Simulation summary

r²SCAN gives Y2IrPd3Ga4 (P-4m2) a bulk modulus of 128 GPa.
r2SCAN+rVV10 gives SrPdTe (P6_3/mmc) a bulk modulus of 62 GPa.
r²SCAN predicts that La3Y2Pd2 (C2/m) has a bulk modulus of 41 GPa.
r²SCAN gives CaMg3Pd (Cmmm) a bulk modulus of 44 GPa.